At the r2SCAN+rVV10 level, PbCrO4 in P21/c shows an orientation-averaged shear modulus G of 23.8 GPa, an aggregate Young's modulus of 62.9 GPa, an isotropic Poisson's ratio of 0.318, an elastic constant C11 of 127 GPa, an elastic constant C12 of 28.3 GPa and an elastic constant C13 of 36.8 GPa.
According to rev-vdW-DF2, Ba2YCu4O8 in Cmmm has an orientation-averaged shear modulus G of 45.0 GPa, an aggregate Young's modulus of 119 GPa, an isotropic Poisson's ratio of 0.328, an elastic constant C11 of 255 GPa, an elastic constant C12 of 79.3 GPa and an elastic constant C13 of 109 GPa.